We ran LDA on neutral S on the Se site (S_{Se}) (site 3 of 3) in SSe₃Ta₂ (space group P3m1, No. 156) (periodic cell with 24 atoms) and found that its density of states within about 0.4 eV of the Fermi energy is 0.490 states/eV per atom.
We ran PBE on EuGe2-type calcium disilicide and found that its density of states within about 0.4 eV of the Fermi energy is 0.173 states/eV per atom.
When substitutional Bi on the Ge site (Bi_{Ge}) (next to 3 C and 1 Si) in CGe₂Si₉ (space group P3m1, No. 156) (1 out of 6) is calculated with LAK (remark: doubtful: the average over energy may be far from the value at the Fermi level itself, and can even change the other way), the density of states within about 0.4 eV of the Fermi energy is 0.094 states/eV per atom.
We ran vdW-DF on substitutional Ag on the Au site (Ag_{Au}) in AuLa (space group Cmcm, No. 63) (-0.5% biaxial strain in the (001) plane, 1/12 doping) and found that its density of states within about 0.4 eV of the Fermi energy is 0.846 states/eV per atom.
When Cl substituting for C in Zr2InC MAX phase (space group P63/mmc) (1 in 8) is calculated with PBEsol, the density of states within about 0.4 eV of the Fermi energy is 0.379 states/eV per atom.
When a neutral Ti-site vacancy (V_{Ti}) in GePdTi (space group P31m, No. 157) (periodic cell with 27 atoms) is calculated with PBE, the density of states within about 0.4 eV of the Fermi energy is 0.646 states/eV per atom.
We ran PBEsol on Ga substituting for Sn (next to 4 C) in Sn3C2Ge (space group P63mc) (16.7% Ga) and found that its density of states within about 0.4 eV of the Fermi energy is 0.167 states/eV per atom.
We ran PBE+D3(BJ) on ZrMoS4 (space group P-6m2) (under -1.6% of biaxial strain in the (0001) plane) and found that its density of states within about 0.4 eV of the Fermi energy is 0.185 states/eV per atom.
We ran r²SCAN on Ru₂Th (space group I4₁/amd, No. 141) (at a (001) biaxial strain of +1%) and found that its density of states within about 0.4 eV of the Fermi energy is 1.049 states/eV per atom.
When C substituting for N (site 1 of 3) in Hf3ZrN4 (space group Pmmm) (25% C) is calculated with LDA, the density of states within about 0.4 eV of the Fermi energy is 0.280 states/eV per atom.
We ran PBE on neutral Ta on the Nb site (Ta_{Nb}) in N₃NbTa₂ (space group P6̄, No. 174) (periodic cell with 36 atoms) and found that its density of states within about 0.4 eV of the Fermi energy is 0.110 states/eV per atom.
We ran PBEsol on substitutional Y on the Nb site (Y_{Nb}) in C₃NbSi₂ (space group P3m1, No. 156) (25% Y-doped) and found that its density of states within about 0.4 eV of the Fermi energy is 0.264 states/eV per atom.
When a neutral O interstitial in ZrN (space group P63/mmc) (36-atom cell) is calculated with PBEsol, the density of states within about 0.4 eV of the Fermi energy is 0.254 states/eV per atom.
We ran PBEsol on Co₄Cu₃ (space group P3m1, No. 156) and found that its density of states within about 0.4 eV of the Fermi energy is 0.801 states/eV per atom, its DOS spin polarization near E_F is -49.15 % and its highest spin moment of any atom is 1.643 μ_B.
When Al substituting for Si (next to 6 Co, 1 Ni and 6 Si) in Co3NiSi4 (space group R3) (12.5% Al) is calculated with r²SCAN, the density of states within about 0.4 eV of the Fermi energy is 0.279 states/eV per atom.
When neutral P on the N site (P_{N}) (site 2 of 3) in Al₂Ga₂N₃P (space group P3m1, No. 156) (periodic cell with 32 atoms) is calculated with PBE+D4, the density of states within about 0.4 eV of the Fermi energy is 0.061 states/eV per atom.